First-principles data

At the r²SCAN level, BaCuIrO6 [C2] shows a bulk over shear modulus of 2.80, a longitudinal sound speed of 4.40 km/s, a transverse sound speed of 2.17 km/s, a mean sound speed of 2.43 km/s, a Debye temperature of 296 K and a minimum lattice thermal conductivity of 0.81 W/(m K). At the r²SCAN level, AgBi2S3F [P21/m] shows a bulk over shear modulus of 3.39, a longitudinal sound speed of 2.90 km/s, a transverse sound speed of 1.33 km/s, a mean sound speed of 1.50 km/s, a Debye temperature of 160 K and a minimum lattice thermal conductivity of 0.40 W/(m K). At the r²SCAN level, GaIr3Y2 [P6_3/mmc] (remark: metallic, and in good metals electrons carry most of the heat) shows a bulk over shear modulus of 2.44, a longitudinal sound speed of 4.61 km/s, a transverse sound speed of 2.37 km/s, a mean sound speed of 2.66 km/s, a Debye temperature of 303 K and a minimum lattice thermal conductivity of 0.76 W/(m K). According to r²SCAN+U, YTiP2O8 [C2] has a bulk over shear modulus of 1.51, a longitudinal sound speed of 6.16 km/s, a transverse sound speed of 3.66 km/s, a mean sound speed of 4.05 km/s, a Debye temperature of 526 K and a minimum lattice thermal conductivity of 1.4 W/(m K). According to r²SCAN+rVV10, Al2Te5 [I4/m] has a bulk over shear modulus of 1.13, a longitudinal sound speed of 3.14 km/s, a transverse sound speed of 2.00 km/s, a mean sound speed of 2.20 km/s, a Debye temperature of 207 K and a minimum lattice thermal conductivity of 0.40 W/(m K). At the r²SCAN level, ScCaF5 [C2/c] shows a bulk over shear modulus of 2.37, a longitudinal sound speed of 6.47 km/s, a transverse sound speed of 3.36 km/s, a mean sound speed of 3.76 km/s, a Debye temperature of 450 K and a minimum lattice thermal conductivity of 1.2 W/(m K). At the r²SCAN+U level, Tutton's salt Cs2Mn(SO4)2·6H2O shows a bulk over shear modulus of 2.88, a longitudinal sound speed of 3.65 km/s, a transverse sound speed of 1.78 km/s, a mean sound speed of 2.00 km/s, a Debye temperature of 260 K and a minimum lattice thermal conductivity of 0.77 W/(m K). According to r²SCAN+rVV10, GeSb4S7 [P2_1/m] has a bulk over shear modulus of 1.69, a longitudinal sound speed of 3.36 km/s, a transverse sound speed of 1.93 km/s, a mean sound speed of 2.14 km/s, a Debye temperature of 220 K and a minimum lattice thermal conductivity of 0.48 W/(m K). At the r²SCAN+rVV10 level, Sc6GaTe5 [C2/m] (remark: metallic, and in good metals electrons carry most of the heat) shows a bulk over shear modulus of 1.68, a longitudinal sound speed of 4.68 km/s, a transverse sound speed of 2.70 km/s, a mean sound speed of 2.99 km/s, a Debye temperature of 306 K and a minimum lattice thermal conductivity of 0.66 W/(m K). At the r²SCAN level, AlCo4Fe [C2/m] (remark: metallic, and in good metals electrons carry most of the heat) shows a bulk over shear modulus of 1.76, a longitudinal sound speed of 6.40 km/s, a transverse sound speed of 3.64 km/s, a mean sound speed of 4.05 km/s, a Debye temperature of 535 K and a minimum lattice thermal conductivity of 1.5 W/(m K). At the r²SCAN level, Sr2CaPd9 [R-3m] (remark: metallic, and in good metals electrons carry most of the heat) shows a bulk over shear modulus of 2.85, a longitudinal sound speed of 4.29 km/s, a transverse sound speed of 2.10 km/s, a mean sound speed of 2.36 km/s, a Debye temperature of 263 K and a minimum lattice thermal conductivity of 0.66 W/(m K). According to r²SCAN, Zr3Al2 [P4/mbm] (remark: metallic, and in good metals electrons carry most of the heat) has a bulk over shear modulus of 1.53, a longitudinal sound speed of 6.28 km/s, a transverse sound speed of 3.71 km/s, a mean sound speed of 4.11 km/s, a Debye temperature of 447 K and a minimum lattice thermal conductivity of 1.0 W/(m K). At the r²SCAN+rVV10 level, C18H26CuN4O4 [P-1] shows a bulk over shear modulus of 2.26, a longitudinal sound speed of 3.72 km/s, a transverse sound speed of 1.96 km/s, a mean sound speed of 2.20 km/s, a Debye temperature of 319 K and a minimum lattice thermal conductivity of 1.0 W/(m K). At the r²SCAN level, Ga3RhBa2 [P6_3/mmc] (remark: metallic, and in good metals electrons carry most of the heat) shows a bulk over shear modulus of 1.79, a longitudinal sound speed of 3.37 km/s, a transverse sound speed of 1.90 km/s, a mean sound speed of 2.12 km/s, a Debye temperature of 217 K and a minimum lattice thermal conductivity of 0.47 W/(m K). At the r²SCAN+rVV10 level, BaAs [P-62m] shows a bulk over shear modulus of 2.09, a longitudinal sound speed of 3.55 km/s, a transverse sound speed of 1.92 km/s, a mean sound speed of 2.14 km/s, a Debye temperature of 193 K and a minimum lattice thermal conductivity of 0.38 W/(m K). According to r²SCAN, LaAuOSe [Cmme] has a bulk over shear modulus of 2.36, a longitudinal sound speed of 3.77 km/s, a transverse sound speed of 1.96 km/s, a mean sound speed of 2.19 km/s, a Debye temperature of 237 K and a minimum lattice thermal conductivity of 0.57 W/(m K).